{"formula": "LaMnB4", "sg": "Cmmm", "case": "double counting: fixed, bands: r2scan, kelvin: 600", "xc": "r²SCAN+DMFT at 600 K with a fixed double counting", "remark": "with mostly assumed scattering", "electronic contribution to the thermal conductivity of the paramagnetic phase at 600 K (DMFT) [W/(m K)]": 7.2}